Task: estimate the harmonic transition-state theory on RPBE//rev-vdW-DF2 result for the dissociation of adsorbed CCHCHCCHC to adsorbed CHCCHCHC and C on the Rh(111) surface with atomic nitrogen preadsorbed at a coverage of 4.0 nm⁻² (lateral cell area: 1.01 nm²) (remark: the layer rearranges into a higher form than its reference, and a lower one may exist).
Answer: log₁₀ of the forward rate constant k_f (s⁻¹) at 200 °C 0.4, log₁₀ of the forward rate constant k_f (s⁻¹) at 300 °C 2.7, log₁₀ of the forward rate constant k_f (s⁻¹) at 400 °C 4.4 and log10 of the reverse rate constant in s⁻¹ at 300 °C, per site at unit coverages 2.0

Q: What does harmonic transition-state theory on optB88-vdW//rev-vdW-DF2 give for the reaction CH3C(O)2CHC(CH3)O* + O* → CH3C(O)2CHC(CH2)O* + OH* on Mo(110) (remark: the same calculation in rev-vdW-DF2 missed its lab check on barriers; the barrier may be too low, as DFT didn't follow the whole path)?
A: The 200 °C forward rate constant per site at unit coverages, log10(k/s⁻¹) is 0.2, the 300 °C forward rate constant per site at unit coverages, log10(k/s⁻¹) is 2.4, the 400 °C forward rate constant per site at unit coverages, log10(k/s⁻¹) is 3.9 and the log10 of the reverse rate constant in s⁻¹ at 300 °C, per site at unit coverages is 8.5.

Q: What does harmonic transition-state theory on r2SCAN+rVV10//rev-vdW-DF2 give for the reaction cyclo[C(C(C)(CH3))CCC(C)CHCH]* → CH3C(C)C(CC)CHCHCC* on Ru(0001) (remark: the same calculation in rev-vdW-DF2 missed its lab check on barriers)?
A: The log₁₀ of the forward rate constant k_f (s⁻¹) at 200 °C is 4.9, the log₁₀ of the forward rate constant k_f (s⁻¹) at 300 °C is 6.4, the log₁₀ of the forward rate constant k_f (s⁻¹) at 400 °C is 7.5 and the log10 of the reverse rate constant in s⁻¹ at 300 °C is 3.1.

Task: estimate the harmonic transition-state theory on RPBE//rev-vdW-DF2 result for the dissociation of adsorbed cyclo[C(CH₂CH₃)(O)CHCHCHCH] into adsorbed EtCp and adsorbed O on the Ir(111) surface.
Answer: log₁₀ of the forward rate constant k_f (s⁻¹) at 200 °C 2.3, log₁₀ of the forward rate constant k_f (s⁻¹) at 300 °C 4.2, log₁₀ of the forward rate constant k_f (s⁻¹) at 400 °C 5.5 and log10 of the reverse rate constant in s⁻¹ at 300 °C, per site at unit coverages 1.9

Task: estimate the harmonic transition-state theory on RPBE//rev-vdW-DF2 result for the elementary step Mo(PF₃)₃* + * → Mo(PF₃)₂* + PF₃* on tetragonal MoSi₂(112) with Si termination.
Answer: log₁₀ of the forward rate constant k_f (s⁻¹) at 200 °C 6.1, log₁₀ of the forward rate constant k_f (s⁻¹) at 300 °C 7.5, log₁₀ of the forward rate constant k_f (s⁻¹) at 400 °C 8.5 and log10 of the reverse rate constant in s⁻¹ at 300 °C, per site at unit coverages 8.0